First-principles data

formula  symmetry  method  remark  atomic volume [Å³ per atom]
YCu₂O₄  I4₁/a  DFT-PBEsol  -  10.7
silver metaborate (AgBO₂)  C2/c  DFT (r2SCAN)  -  12.2
Lu₂Au₂In  P4/mbm  DFT-PBEsol  -  21.6
Zr₃SSe₅  Cm  GFN1-xTB (tight binding)  doubtful: it relaxed to a cell whose proportions differ from the given one's by over 8%  24.0